r2SCAN run on a-Ga-Zn-O (cation ratio Ga:Zn = 2:1), Ga atom (with a share of the trapped electrons; neighbours O at 1.84, 1.91 and 2.28 Å; nearest metal Zn at 2.36 Å; 3.2 Å from the defect) at interstitial H (charge -1; as a hydroxyl; nearest metals Ga at 2.4 Å, Zn at 2.5 Å, Zn at 2.6 Å, Zn at 2.6 Å and Ga at 2.7 Å) (remark: such values missed their lab check; a learned potential made the glass; metals trap two of the electrons; includes a lasting rearrangement of the glass) finished: C_Q(⁷¹Ga) = 42.8 MHz, asymmetry parameter η of the electric field gradient tensor = 0.83
LAK on r²SCAN geometries run on amorphous mixed oxide of indium, gallium and zinc in the atomic proportions 1:4:1, Ga atom (with a share of the trapped electrons; neighbours O at 1.87, 1.93 and 2.01 Å; nearest metal In at 2.56 Å; 3.28 Å from the defect) at interstitial H (charge -1; as a hydroxyl; nearest metals In at 2.4 Å, Ga at 2.5 Å, Ga at 2.7 Å, In at 2.8 Å and In at 2.8 Å) (remark: such values missed their lab check; a learned potential made the glass; metals trap two of the electrons, and in HSE06 such forms are almost never as stable as charge +1; includes a lasting rearrangement of the glass) finished: C_Q(⁷¹Ga) = -32.2 MHz, asymmetry parameter η of the electric field gradient tensor = 0.09
r2SCAN run on amorphous mixed oxide of indium, gallium and zinc in the atomic proportions 3:2:1, Ga atom (bonded to 5 O; 3.77 Å from the defect) at interstitial H (charge -1; as H on metal; nearest metals Zn at 1.7 Å, Zn at 1.8 Å, Ga at 3.1 Å, Zn at 3.1 Å and Ga at 3.2 Å) (remark: such values missed their lab check; a learned potential made the glass; usually not the lowest form at this charge) finished: C_Q(⁷¹Ga) = 9.5 MHz, asymmetry parameter η of the electric field gradient tensor = 0.56
r2SCAN run on amorphous mixed oxide of indium, gallium and zinc in the atomic proportions 5:1:3, Ga atom (bonded to 4 O; 2.92 Å from the defect) at interstitial H (charge -1; as H on metal; nearest metals Zn at 1.7 Å, In at 1.9 Å, Zn at 2.5 Å, Ga at 2.9 Å and In at 3.2 Å) (remark: such values missed their lab check; a learned potential made the glass; usually not the lowest form at this charge) finished: C_Q(⁷¹Ga) = 9.4 MHz, asymmetry parameter η of the electric field gradient tensor = 0.12
LAK on r²SCAN geometries run on a-Ga-Zn-O (cation ratio Ga:Zn = 1:2), Ga atom (bonded to 4 O; 3.35 Å from the defect) at an O vacancy holding one H (charge +1; as H on metal; the missing O was bonded to 1 Ga and 3 Zn; nearest metals Ga at 1.8 Å, Zn at 2.0 Å, Zn at 2.3 Å, Zn at 3.1 Å and Ga at 3.4 Å) (remark: such values missed their lab check; a learned potential made the glass; includes a lasting rearrangement of the glass) finished: C_Q(⁷¹Ga) = 15.8 MHz
LAK on r²SCAN geometries run on amorphous mixed oxide of indium, gallium and zinc in the atomic proportions 1:3:2, Ga atom (neighbours O at 1.83, 1.84, 1.85 and 1.85 Å; nearest metal Zn at 2.90 Å; 2.33 Å from the defect) at an O vacancy (charge +2; the missing O was bonded to 1 In, 2 Ga and 1 Zn; nearest metals In at 2.0 Å, Ga at 2.3 Å, Zn at 2.4 Å, Ga at 2.4 Å and In at 2.7 Å) (remark: such values missed their lab check; a learned potential made the glass; includes a lasting rearrangement of the glass; the sign means little, as η is near 1) finished: C_Q(⁷¹Ga) = -7.4 MHz, asymmetry parameter η of the electric field gradient tensor = 0.98
r2SCAN run on a-In-Ga-O (cation ratio In:Ga = 1:5), Ga atom (bonded to 5 O; 3.52 Å from the defect) at an O vacancy (charge 0; the missing O was bonded to 3 Ga; nearest metals Ga at 1.7 Å, Ga at 2.2 Å, Ga at 2.2 Å, Ga at 3.4 Å and Ga at 3.5 Å) (remark: such values missed their lab check; a learned potential made the glass; includes a lasting rearrangement of the glass) finished: C_Q(⁷¹Ga) = 12.5 MHz, asymmetry parameter η of the electric field gradient tensor = 0.75
LAK on r²SCAN geometries run on a-Ga-Zn-O (cation ratio Ga:Zn = 5:1), Ga atom (with a share of the trapped electrons; neighbours O at 1.83, 1.90 and 1.95 Å; nearest metal Ga at 2.43 Å; 3.82 Å from the defect) at interstitial H (charge -1; as a hydroxyl; nearest metals Ga at 2.4 Å, Ga at 2.5 Å, Ga at 2.8 Å, Ga at 3.0 Å and Ga at 3.2 Å) (remark: such values missed their lab check; a learned potential made the glass; metals trap two of the electrons; includes a lasting rearrangement of the glass) finished: C_Q(⁷¹Ga) = -23.4 MHz, asymmetry parameter η of the electric field gradient tensor = 0.52
LAK on r²SCAN geometries run on amorphous mixed oxide of indium, gallium and zinc in the atomic proportions 1:2:1, Ga atom (bonded to 4 O at 1.82 to 1.92 Å), quenched, defect-free, sample ID 5 (remark: such values missed their lab check; a learned potential made the glass) finished: C_Q(⁷¹Ga) = 22.4 MHz
r2SCAN run on a-In-Ga-O (cation ratio In:Ga = 2:1), Ga atom (bonded to 5 O; 3.57 Å from the defect) at an O vacancy (charge +2; the missing O was bonded to 3 In; nearest metals In at 2.3 Å, In at 2.6 Å, Ga at 2.9 Å, In at 3.3 Å and Ga at 3.4 Å) (remark: such values missed their lab check; a learned potential made the glass) finished: C_Q(⁷¹Ga) = 14.8 MHz, asymmetry parameter η of the electric field gradient tensor = 0.41
r²SCAN with semicore states run on a-Ga2O3, Ga atom (bonded to 4 O at 1.82 to 1.87 Å) (the lower in coupling of 2 such), quenched, defect-free, sample ID 5 (remark: such values missed their lab check; a learned potential made the glass) finished: C_Q(⁷¹Ga) = 8.8 MHz
LAK on r²SCAN geometries run on a-In-Ga-O (cation ratio In:Ga = 1:1), Ga atom (bonded to 4 O; 2.40 Å from the defect) at interstitial H (charge -1; as a hydroxyl; nearest metals Ga at 2.4 Å, In at 2.5 Å, In at 2.6 Å, Ga at 2.6 Å and Ga at 2.8 Å) (remark: such values missed their lab check; a learned potential made the glass; it may ionize in a larger cell; metals trap two of the electrons, and in HSE06 such forms are almost never as stable as charge +1; includes a lasting rearrangement of the glass) finished: C_Q(⁷¹Ga) = -9.0 MHz
HSE06 on r²SCAN geometries run on amorphous Ga-Zn oxide (Ga:Zn = 1:1), Ga atom (bonded to 5 O; 3.38 Å from the defect) at an O vacancy holding two H (charge 0; as two H on metals; the missing O was bonded to 2 Ga and 1 Zn; nearest metals Ga at 1.7 Å, Ga at 2.0 Å, Zn at 2.4 Å, Zn at 3.0 Å and Zn at 3.3 Å) (remark: such values missed their lab check; a learned potential made the glass) finished: C_Q(⁷¹Ga) = -19.9 MHz
HSE06 on r²SCAN geometries run on amorphous mixed oxide of indium, gallium and zinc in the atomic proportions 1:3:6, Ga atom (bonded to 4 O; 3.59 Å from the defect) at an O vacancy with one H 3.7 Å away (charge -1; as H on metal; the missing O was bonded to 1 Ga and 3 Zn; the metals nearest to the vacant site are Ga at 1.3 Å, Ga at 1.7 Å, Zn at 2.3 Å, Zn at 3.3 Å and Zn at 3.4 Å) (remark: such values missed their lab check; a learned potential made the glass; metals trap two of the electrons, and in HSE06 such forms are almost never as stable as charge +1) finished: C_Q(⁷¹Ga) = 9.1 MHz
LAK on r²SCAN geometries run on amorphous mixed oxide of indium, gallium and zinc in the atomic proportions 2:3:1, Ga atom (bonded to 5 O; 3.44 Å from the defect) at interstitial H (charge +1; as a hydroxyl; nearest metals Zn at 2.5 Å, In at 2.7 Å, Zn at 2.7 Å, In at 2.8 Å and Ga at 3.1 Å) (remark: such values missed their lab check; a learned potential made the glass; includes a lasting rearrangement of the glass; the sign means little, as η is near 1) finished: C_Q(⁷¹Ga) = -17.2 MHz
r2SCAN run on a-In-Ga-O (cation ratio In:Ga = 1:2), Ga atom (bonded to 5 O; 3.47 Å from the defect) at interstitial H (charge -1; as H on metal; nearest metals In at 1.8 Å, In at 1.9 Å, Ga at 2.6 Å, Ga at 3.0 Å and Ga at 3.1 Å) (remark: such values missed their lab check; a learned potential made the glass; usually not the lowest form at this charge; includes a lasting rearrangement of the glass) finished: C_Q(⁷¹Ga) = 11.4 MHz, asymmetry parameter η of the electric field gradient tensor = 0.14
r2SCAN run on amorphous mixed oxide of indium, gallium and zinc in the atomic proportions 3:1:1, Ga atom (neighbours O at 1.88, 1.99, 2.03 and 2.06 Å; H at 1.58 Å; nearest metal Zn at 2.92 Å; 1.58 Å from the defect) at an O vacancy holding one H (charge +1; as H on metal; the missing O was bonded to 1 In and 2 Ga; nearest metals Ga at 1.9 Å, Ga at 2.2 Å, In at 2.8 Å, In at 3.4 Å and In at 3.5 Å) (remark: such values missed their lab check; a learned potential made the glass) finished: C_Q(⁷¹Ga) = -32.1 MHz, asymmetry parameter η of the electric field gradient tensor = 0.43
HSE06 on r²SCAN geometries run on amorphous InGaZnO4 (cooled at 3 K/ps), Ga atom (neighbours O at 1.82, 1.95 and 1.98 Å; H at 1.56 Å; nearest metal Zn at 3.08 Å; 1.56 Å from the defect) at an O vacancy holding one H (charge -1; as H on metal; the missing O was bonded to 3 Ga; nearest metals Ga at 1.7 Å, Ga at 2.0 Å, Ga at 2.2 Å, Ga at 3.0 Å and Zn at 3.3 Å) (remark: such values missed their lab check; a learned potential made the glass; metals trap two of the electrons, and in HSE06 such forms are almost never as stable as charge +1) finished: C_Q(⁷¹Ga) = 27.8 MHz, asymmetry parameter η of the electric field gradient tensor = 0.86
r2SCAN run on amorphous Ga-Zn oxide (Ga:Zn = 1:5), Ga atom (bonded to 4 O; 3.32 Å from the defect) at an O vacancy holding two H (charge +2; as one H on metal and a hydroxyl; the missing O was bonded to 2 Ga and 1 Zn; nearest metals Ga at 1.7 Å, Zn at 2.0 Å, Ga at 2.9 Å, Zn at 3.0 Å and Ga at 3.3 Å) (remark: such values missed their lab check; a learned potential made the glass) finished: C_Q(⁷¹Ga) = -22.6 MHz, asymmetry parameter η of the electric field gradient tensor = 0.58
LAK on r²SCAN geometries run on amorphous mixed oxide of indium, gallium and zinc in the atomic proportions 4:1:1, Ga atom (bonded to 5 O; to 4 O without the defect; 2.29 Å from the defect) at interstitial H (charge +1; as a hydroxyl; nearest metals Ga at 2.3 Å, Ga at 2.6 Å, In at 2.7 Å, Zn at 3.2 Å and In at 3.2 Å) (remark: such values missed their lab check; a learned potential made the glass) finished: C_Q(⁷¹Ga) = 17.5 MHz
HSE06 on r²SCAN geometries run on amorphous mixed oxide of indium, gallium and zinc in the atomic proportions 2:1:3, Ga atom (bonded to 5 O; 3.63 Å from the defect) at an O vacancy holding one H (charge +1; as H on metal; the missing O was bonded to 1 In and 2 Zn; nearest metals Zn at 1.8 Å, In at 2.0 Å, Zn at 2.6 Å, Zn at 3.4 Å and Zn at 3.4 Å) (remark: such values missed their lab check; a learned potential made the glass) finished: C_Q(⁷¹Ga) = 16.2 MHz